First-principles data

HSE gives calcium lanthanum sulphide (I-42d) a theoretical minimum direct band gap of 3.10 eV and a theoretical fundamental gap including spin–orbit effects of 3.03 eV. In experiments on CaLa2S4 (Th3P4 type, I-43d), the band gap is 2.7 eV (powder).